Calculated properties

With PBEsol, we obtain for diffusion of the Si self-interstitial along the coincidence interface of Si-terminated CoSi2(111) with Ti(0001) (matched at 7:12 surface cells, rotated by 10.9°, Ti strained by -2.2% and -2.2%) (remark: the same calculation in r2SCAN missed its lab check; an idealized interface; may depend on the cell's width; metastable, as the host can rebuild around the defect; the defect probably lies lower away from the interface; not relaxed in its magnetic state; the defect's lowest form includes an antisite, and might come apart; the interface was relaxed in a higher electronic state) a minimum migration barrier over directions, relative to the bulk value of -1.53 eV and a migration barrier in the easiest direction minus the bulk's, plus the segregation energy of -2.98 eV. Calculations on diffusion of the Si self-interstitial along the Σ11 (113)[1-10] symmetric tilt grain boundary in fluorite CoSi2 with RPBE (remark: not checked against measurements; may depend on the cell's width; the defect's lowest form includes an antisite, and might come apart) yield a minimum migration barrier over directions, relative to the bulk value of -1.49 eV and a migration barrier in the easiest direction minus the bulk's, plus the segregation energy of -1.86 eV. With r2SCAN, we obtain for diffusion of the Ni self-interstitial along the Σ3 (111)[1-10] symmetric tilt grain boundary in fluorite NiSi2 (remark: not checked against measurements; a path might leave an antisite behind) a minimum migration barrier over directions, relative to the bulk value of -0.98 eV and a migration barrier in the easiest direction minus the bulk's, plus the segregation energy of -2.50 eV. With RPBE, we obtain for aluminum self-interstitial diffusion along a symmetrical Σ5 (310)/[001] tilt boundary in CsCl-structured NiAl (remark: not checked against measurements; a path might leave an antisite behind; may depend on the cell's width; the defect's lowest form includes an antisite, and might come apart) a minimum migration barrier over directions, relative to the bulk value of 0.75 eV and a migration barrier in the easiest direction minus the bulk's, plus the segregation energy of -3.31 eV.